1. disordered RuO2 layer on Ru(0001), with 3.8 OH per nm² (a model of ruthenium's native oxide) versus methylated amorphous SiO2 (a model of SiOCH), with 2.8 Si-CH3 and 1.4 OH per nm², initial uptake of tricarbonyl(trimethylenemethane)ruthenium after the inhibitor bis(dimethylamino)dimethylsilane (100 Pa; a layer with a one-molecule gap in each cell wherever it stays, which leaves SiOCH with none), precursor gas at 10 Pa: transition-state theory on rev-vdW-DF2//r2SCAN+rVV10 (no better than guessing on published processes) (remark: this method missed its lab check on sticking probabilities; first steps on ideal surfaces, not a film's selectivity; one patch of a glass that a learned potential made; the limits are for a further step that takes 1 s or no time; the slab may have a lower form; this approach missed its lab check on selectivity; uptake on SiOCH may be too low; uptake on oxidised Ru is rough) lower limit of log10 of the uptake rate on oxidised Ru over that on SiOCH (150 °C) 1.5, lower limit of log10 of the uptake rate on oxidised Ru over that on SiOCH (250 °C) -1.5, lower limit of log10 of the uptake rate on oxidised Ru over that on SiOCH (350 °C) -3.4, upper limit of log10 of the uptake rate on oxidised Ru over that on SiOCH (150 °C) 2.8, upper limit of log10 of the uptake rate on oxidised Ru over that on SiOCH (250 °C) 4.4, upper limit of log10 of the uptake rate on oxidised Ru over that on SiOCH (350 °C) 5.7
2. free-standing pristine hexagonal bilayer SiO2, in a periodic sheet of 84 atoms: r2SCAN+rVV10 net spin moment 0.00 μB, radius of the widest straight channel through the sheet (to the nuclei) 2.61 Å
3. Sc-substituted m-phase Hf0.5Zr0.5O2 (P21/c) with a Sc cation fraction of 6.25% and a compensating O-vacancy fraction of 1.56%, in-plane lattice fixed to the polar phase's (001) plane at +3% biaxial strain, most stable orientation of this phase, one Hf15Zr15Sc2O63 special quasirandom structure: r2SCAN+rVV10 density 7.583 g/cm³, effective polar phonon frequency 339 cm-1
4. gaseous Te(CF3)2, name: bis(trifluoromethyl)tellurium: binary-encounter-Bethe (BEB) theory on Hartree-Fock orbitals with an ωB97M-V threshold (remark: not checked against measurements) electron-impact ionization rate coefficient (Maxwellian electrons, kT = 2 eV) 2.4e-16 m³/s, electron-impact ionization rate coefficient (Maxwellian electrons, kT = 3 eV) 1.7e-15 m³/s, electron-impact ionization rate coefficient (Maxwellian electrons, kT = 5 eV) 1.1e-14 m³/s, electron-impact ionization rate coefficient (Maxwellian electrons, kT = 10 eV) 6.2e-14 m³/s
5. surface-hydroxylated m-HfO2(-111) (2.3 OH_t and 2.3 OH_br per nm²), surface O atom (bonded to 2 Hf, and to Hf of the adsorbate; 0.6 Å below the adsorbate-free surface's top heavy atom) beside the adsorbed product of the step O-H* + (O)2Hf(NMe2)2* → (O)3Hf(NMe2)* + HNMe2 (earlier: Hf(NMe2)4 binds at O-H and loses NMe2 as HNMe2, then the grafted group loses NMe2 as HNMe2 to another O-H), adsorbed at an areal density of 0.76/nm²: r2SCAN+rVV10 (remark: the product may have lower forms) shortest bond length O-Hf 2.13 Å, longest bond length O-Hf 2.15 Å, bond length O-Hf (to the adsorbate) 2.07 Å
6. gas-phase reaction PEtCl2 → PCl2 + Et: r2SCAN-D4//PBE0-D3(BJ) bond dissociation enthalpy at 298 K 256.4 kJ/mol
7. amorphous Si3N4 with 4.3 NH2 and 4.3 NH per nm², reaction N-H* + Mo(NMe2)4 → N-Mo(NMe2)3* + HNMe2 (Mo(NMe2)4 = tetrakis(dimethylamido)molybdenum), 1.16 nm² cell: ωB97M-V//r2SCAN+rVV10 (remark: not checked against measurements; its edge-sharing tetrahedra may be unusually reactive; one patch of a glass that a learned potential made; the slab has a lower form) reaction energy (from the separated reactants to the separated products) -0.53 eV
8. *CH3C(CH3)NC(CH3)NC(CH2)CH2 → *CH3C(CH2)NC(CH3)NC(CH2)CH2 + *H over Cu(111): r2SCAN+rVV10//rev-vdW-DF2 (remark: not checked against measurements) reaction energy (each species adsorbed separately) -0.19 eV
9. InGaZnO4 in the amorphous phase, O atom (bonded to 2 Ga and 1 Zn at 1.81 to 1.94 Å), quenched sample no. 7, free of defects: DFT (r2SCAN) (remark: such values missed their lab check; a learned potential made the glass) quadrupole coupling C_Q of ¹⁷O 4.67 MHz, field-gradient asymmetry η 0.53
10. HfO2/In-terminated InP(001), P atom (bonded to 3 In at 2.51 to 2.54 Å; 2.0 Å into the InP from the interface) in a stack: HSE06 ΔSCF (remark: atoms' shifts narrowly missed their lab check; one small model of the interface) core-level P 2p binding-energy shift (relative to the mean line inside the InP) -0.42 eV
11. diamond cubic Si [Fd-3m], (F_i + Sn_Si) complex, charge 0, spin 1/2, about Cs symmetry, nucleus: Si with 4 Si at 2.36 Å, 4.45 Å from the atom with the most spin, mean of 3 alike: hybrid DFT (HSE06) (remark: this charge is never the stable one; probably depends on the cell's size) net spin on the atom (in its Voronoi cell) 0.005 electrons, net s spin on the atom (in its PAW sphere) 0.003 electrons
12. Br_Ru in the first atomic plane of stepped Ru(10-15), relaxed Br position: off-site: rev-vdW-DF2 height of Br above the clean surface's top atoms 1.54 Å, displacement of Br from the lattice site 2.16 Å, distance from Br to the nearest Ru 2.51 Å, Bader charge of Br -0.36 e, largest displacement of a host atom 0.10 Å
13. SiO2-capped RuSi(110) in the CsCl structure, thin cap generated by melt-quench, 37 atoms/nm² layer, averaged over 2 samples, 96 Å² surface cell: LAK + Boltzmann transport (remark: the same calculation in r2SCAN missed its lab check on pure metals; a learned potential made the layer; a wider cell would probably scatter more) diffuseness 1 - p of electron scattering (share of drift momentum lost, 0 if specular) 0.546, added resistivity times thickness per surface of a thick film (averaged over current directions) 17.64 μΩ cm nm, added resistivity times thickness per surface of a thick film (current along [001]) 15.23 μΩ cm nm, added resistivity times thickness per surface of a thick film (current along [1-10]) 20.09 μΩ cm nm
14. pre-reaction complex of the gas-phase ligand exchange InF3 + SiH3N(CH3)2 → In(N(CH3)2)F2 + SiH3F, total electron spin 0: ωB97X-D3(BJ) Si-F distance (bond that the reaction forms) 3.09 Å, Si-F Mayer bond order (bond that the reaction forms) 0.04
15. Ni(100) (clean surface), surface Ni atom (bonded to 8 Ni; level with the surface's top heavy atom; one of 16 alike): r2SCAN+rVV10 shortest bond length Ni-Ni 2.41 Å, longest bond length Ni-Ni 2.45 Å
16. Mo(PhEt)2 adsorbed on Mo(110) precovered with 4.6 NH per nm², 1.75 nm² cell, PhEt: ethylbenzene: r2SCAN+rVV10//rev-vdW-DF2 (remark: the same calculation in rev-vdW-DF2 missed its lab check on clean surfaces) adsorption energy (negative if bound) -1.33 eV, change in adsorption energy from the clean surface (positive if weaker) 1.18 eV